First-principles data

- trigonal BaRuPtO6 in P312: r²SCAN formation energy -1.40 eV per atom